Computed values

compound, case, functional, remark, result
amorphous form of InGaZnO4, "Ga atom (neighbours O at 1.81, 1.84 and 1.88 Å; H at 1.59 Å; nearest metal Ga at 2.81 Å; 1.59 Å from the defect) at interstitial H (charge -1; as H on metal; nearest metals Ga at 1.6 Å, Ga at 2.1 Å, Zn at 3.3 Å, In at 3.3 Å and Ga at 3.3 Å)", r2SCAN, such values missed their lab check; a learned potential made the glass; usually not the lowest form at this charge, quadrupole coupling C_Q of ⁷¹Ga 17.2 MHz; field-gradient asymmetry η 0.26
α-GaN, "aluminum incorporated on the gallium sublattice, direction-averaged, at a neutral defect density of 1e20 cm^-3", PBEsol (partly with r²SCAN force constants) + T-matrix and Boltzmann transport, the same calculation in r2SCAN missed its lab check, lattice thermal conductivity at 300 K (free paths limited by boundaries to 20 nm) 17.9 W/(m K); lattice thermal conductivity at 300 K (free paths limited by boundaries to 100 nm) 43.7 W/(m K); lattice thermal conductivity at 300 K (free paths limited by boundaries to 1000 nm) 94.0 W/(m K)
amorphous SiO2 with 4.1 OH per nm², "band of the antisymmetric Si-H stretch of SiH3 bonded to O (one mode per cell) at the reacting site before the step O-H* + O-SiH3* → (O)2SiH2* + H2 (earlier: SiH3(NiPr2) binds at O-H and loses NiPr2 as HNiPr2), 1.5 nm² cell", rev-vdW-DF2, "not checked against measurements; one small patch, and a learned potential made the glass", "infrared intensity (per cell, field normal to the surface) 37 km/mol"
clean (111) surface of copper, "Ti atom (in C6H18N3Ti; bonded to 3 N, and to 3 Cu of the surface) of the adsorbed product of the step Ti(NMe2)4 → Ti(NMe2)3* + NMe2*, surface coverage 1.14 nm⁻²", PBEsol ΔSCF on r²SCAN+rVV10 geometries, "its lab check passed, but had no case like this; its calibration, in a metal, may not carry over; the product may have lower forms; less sure for a transition metal in a compound", "core-level Ti 2p3/2 binding energy (from the Fermi level, calibrated to one measured line) 455.11 eV"